First-principles data

TiSiO4 (titanium orthosilicate) (space group I-4) | PW91 | lowest q = 0 optical phonon frequency ν_opt (minus sign if imaginary) 41.59 1/cm